DFT results

We ran GGA-PBE on TiCrCN (R3m) (remark: not the ground state) and found that its N(E) within ~0.2 eV of EF is 0.697 states/eV per atom, its average band velocity magnitude at EF is 2.567 10⁵ m/s, its electron spin polarization in an energy window around EF is 43.03 % and its maximum atom-resolved spin moment is 1.718 Bohr magnetons.

We ran revTPSS on Pb3GeSn2 (Imm2) and found that its N(E) within ~0.2 eV of EF is 0.248 states/eV per atom.

We ran GGA-PBE on ScTaGeO (P-6m2) and found that its N(E) within ~0.2 eV of EF is 0.757 states/eV per atom.

When Na2Ga2Se3Te (R3m) is calculated with PBE+D3(BJ), the N(E) within ~0.2 eV of EF is 0.906 states/eV per atom.

We ran GGA-PBE on intermetallic RhCuAl2 (P4/mmm) and found that its N(E) within ~0.2 eV of EF is 0.309 states/eV per atom, its average band velocity magnitude at EF is 7.156 10⁵ m/s, its GH is 63.62 GPa, its Young's modulus (Voigt–Reuss–Hill average) is 167.1 GPa, its elastic stiffness c11 is 202.1 GPa and its elastic stiffness c12 is 119.9 GPa.

When intermetallic Co2PtPd (Pmmm) (-0.75% biaxial strain parallel to (001)) is calculated with DFT-LDA, the N(E) within ~0.2 eV of EF is 1.224 states/eV per atom, the average band velocity magnitude at EF is 3.003 10⁵ m/s, the electron spin polarization in an energy window around EF is -66.39 % and the maximum atom-resolved spin moment is 1.762 Bohr magnetons.

We ran WC on SrPd2As2 (strontium palladium arsenide) (I4/mmm) (at a pressure of 2 GPa) and found that its N(E) within ~0.2 eV of EF is 0.360 states/eV per atom.

We ran GGA-PBE on Zr2MoN3 (zirconium molybdenum nitride) (P-3m1) and found that its N(E) within ~0.2 eV of EF is 0.522 states/eV per atom.

We ran vdW-DF-cx on CsAgF3 (I4/mcm) (+2.4% biaxial strain in the (001) plane, other dimensions held) and found that its N(E) within ~0.2 eV of EF is 0.249 states/eV per atom, its total energy per atom referenced to zero strain is 5.645 meV/atom and its mean biaxial stress (tension positive) is 2.102 GPa.

When TaSiC2 (P63mc) is calculated with optB88-vdW, the N(E) within ~0.2 eV of EF is 0.352 states/eV per atom.

When MnPtNi2 (Pmm2) is calculated with GGA-PBE, the N(E) within ~0.2 eV of EF is 0.885 states/eV per atom, the electron spin polarization in an energy window around EF is 3.28 % and the maximum atom-resolved spin moment is 3.432 Bohr magnetons.

We ran GGA-PBE on Bi3Se2S (P-3m1) (remark: doubtful) and found that its N(E) within ~0.2 eV of EF is 0.478 states/eV per atom.

When intermetallic Co2Ni5 (Immm) is calculated with GGA-PBEsol, the N(E) within ~0.2 eV of EF is 1.272 states/eV per atom, the electron spin polarization in an energy window around EF is -74.74 % and the maximum atom-resolved spin moment is 1.648 Bohr magnetons.

When Sn2C3Si3 (P3m1) (at a pressure of 2 GPa) is calculated with PBE+SOC, the N(E) within ~0.2 eV of EF is 0.084 states/eV per atom.

In experiments on PrO2 (Fm-3m) at ambient pressure, the ordered moment is 0.6 μB (for Pr, low temperature, approximate value). When cubic PrO2 (at a pressure of 8 GPa) is calculated with GGA-PBEsol, the N(E) within ~0.2 eV of EF is 2.497 states/eV per atom, the average band velocity magnitude at EF is 0.486 10⁵ m/s, the electron spin polarization in an energy window around EF is 100 % and the maximum atom-resolved spin moment is 1.105 Bohr magnetons.

When intermetallic LuAuSn (F-43m) is calculated with GGA-PBE, the N(E) within ~0.2 eV of EF is 0.077 states/eV per atom.

When Hf2ZrMoN4 (P3m1) (+1.6% uniaxial strain along [11-20]) is calculated with GGA-PBEsol, the N(E) within ~0.2 eV of EF is 0.383 states/eV per atom, the total energy per atom referenced to zero strain is 2.837 meV/atom and the uniaxial normal stress (compression negative) is 5.532 GPa.

When Nb4CN3 (Cmmm) (+2.25% shear strain between [001] and [010]) is calculated with r²SCAN+rVV10, the N(E) within ~0.2 eV of EF is 0.379 states/eV per atom.

When intermetallic CoAl2 (P-3m1) (at a pressure of 4 GPa) is calculated with r²SCAN+rVV10, the N(E) within ~0.2 eV of EF is 0.441 states/eV per atom, the average band velocity magnitude at EF is 5.596 10⁵ m/s, the electron spin polarization in an energy window around EF is -20.73 % and the maximum atom-resolved spin moment is 0.945 Bohr magnetons.

We ran GGA-PBE on TaNbC2 (R-3m) (on the lattice of HfNbC2) and found that its N(E) within ~0.2 eV of EF is 0.365 states/eV per atom and its average band velocity magnitude at EF is 6.990 10⁵ m/s.

When a freestanding sheet of HfZrVSe6 (hafnium zirconium vanadium selenide) (biaxial strain ε∥ = +1%) is calculated with DFT-LDA, the N(E) within ~0.2 eV of EF is 0.692 states/eV per atom, the electron spin polarization in an energy window around EF is 38.99 % and the maximum atom-resolved spin moment is 1.603 Bohr magnetons.

When intermetallic TiWAl2 (Pmmm) (+6.75% shear deformation between [001] and [010]) is calculated with MS2, the N(E) within ~0.2 eV of EF is 0.495 states/eV per atom and the average band velocity magnitude at EF is 4.183 10⁵ m/s.

When GeV2C2Sn (P3m1) is calculated with rSCAN, the N(E) within ~0.2 eV of EF is 0.714 states/eV per atom.

We ran WC on face-centered cubic gold and found that its N(E) within ~0.2 eV of EF is 0.294 states/eV per atom and its average band velocity magnitude at EF is 13.14 10⁵ m/s.

We ran PBE+D3(BJ) on SnSbCl (P3m1) (at a pressure of 6 GPa) (remark: doubtful) and found that its N(E) within ~0.2 eV of EF is 0.329 states/eV per atom.

We ran GGA-PBE on CdIn2SnO6 (cadmium indium tin oxide) (P-6m2) (in the CdIn2GeO6 lattice) and found that its N(E) within ~0.2 eV of EF is 0.106 states/eV per atom.

We ran PBE+D3(BJ) on HfZrVTe6 (hafnium zirconium vanadium telluride) (P3m1) (ε_[1-100] = +3%, uniaxial) and found that its N(E) within ~0.2 eV of EF is 0.484 states/eV per atom, its electron spin polarization in an energy window around EF is 41.38 %, its maximum atom-resolved spin moment is 1.394 Bohr magnetons and its uniaxial normal stress (compression negative) is 1.748 GPa.

When HfWTe8 (hafnium tungsten telluride) (P422) (-1.5% biaxial strain parallel to (001)) is calculated with revPBE, the N(E) within ~0.2 eV of EF is 0.287 states/eV per atom.

When NbTi5C2N2 (C2) (+1% biaxial strain in the (001) plane) is calculated with r2SCAN meta-GGA, the N(E) within ~0.2 eV of EF is 0.590 states/eV per atom, the total energy per atom referenced to zero strain is 3.313 meV/atom and the mean biaxial stress (tension positive) is 4.600 GPa.

We ran GGA-PBE on delta′-LiAl3 and found that its N(E) within ~0.2 eV of EF is 0.314 states/eV per atom and its average band velocity magnitude at EF is 11.97 10⁵ m/s.

We ran PBE+rVV10L on delta′-niobium nitride (P63/mmc) and found that its N(E) within ~0.2 eV of EF is 0.211 states/eV per atom, its average band velocity magnitude at EF is 4.357 10⁵ m/s and its energy relative to the WC-type phase is 37.08 meV/atom.

When Ta2NbWC4 (tantalum niobium tungsten carbide) (R3m) is calculated with r2SCAN meta-GGA, the N(E) within ~0.2 eV of EF is 0.332 states/eV per atom.